DFT results

1. hexagonal SrKSb(11-20) [P63/mmc, #194], 11.5 Å thick film: HISS (remark: doubtful: it includes the strain energy of another functional's geometry) surface energy 0.5 J/m²